Calculated properties

[DFT (r2SCAN)] Fe4B in #127: theoretical density = 7.47 g/cm^3, E_compound − E_competing phases = 100 meV/atom, cohesive energy Ec = 5.02 eV atom⁻¹, DOS at EF = 0.56 per eV per atom [expt.: Fe4B (amorphous): density 7.4 g/cm³ (298 K)]
[r2SCAN+rVV10] KMgAs in #129: theoretical density = 2.91 g/cm^3, E_compound − E_competing phases = -125 meV/atom, cohesive energy Ec = 2.79 eV atom⁻¹
[DFT (PBE)] CuS (cupric sulfide) in #15: theoretical density = 4.42 g/cm^3, E_compound − E_competing phases = 57 meV/atom, cohesive energy Ec = 3.44 eV atom⁻¹, DOS at EF = 0.40 per eV per atom [expt.: CuS (P63/mmc): cohesive energy 670.2 kJ/mol (standard enthalpy of atomisation at 298 K); CuS (hexagonal, P63/mmc): density 4.6 g/cm³ (298 K)]
[r2SCAN+rVV10] FeNbO4 in C2/m: theoretical density = 4.65 g/cm^3, E_compound − E_competing phases = 18 meV/atom, cohesive energy Ec = 6.27 eV atom⁻¹
[DFT (r2SCAN)] CuSnF6 in P-1: decomposition energy per F2 released = 5.74 eV per molecule, first-stage gravimetric F2 release capacity = 21.4 %
[DFT (r2SCAN)] Cs2FeAuF6 in #225: theoretical density = 5.97 g/cm^3, E_compound − E_competing phases = 125 meV/atom, cohesive energy Ec = 3.86 eV atom⁻¹
[DFT (r2SCAN)] Sm3ReC in #47 (remark: 4f moments left out): magnetization M = 0.00 μ_B/atom
[r2SCAN+U] MnVO4 in I41md: theoretical density = 4.91 g/cm^3, E_compound − E_competing phases = 33 meV/atom
[DFT (r2SCAN)] Sr2TaMoO6 in P4/mbm: maximum magnetic moment on an individual atom = 1.14 μB, magnetization = 0.00 T, absolute DOS spin polarization at EF = 0.0 %, energy change from FM to the most stable non-FM ordering = -334 meV per magnetic atom
[DFT (PBEsol)] ScTi2H4 in #227: cell volume per atom = 9.5 Å3/atom
[DFT (r2SCAN)] β-nickel hydride: magnetization M = 0.00 μ_B/atom
[an optimally tuned hybrid (PBE-based)] Tl3SbS3 in #160: tuned short-range exact-exchange admixture = 20.9 %, Wannier spread Ω of the orbital used for tuning = 6.62 Å²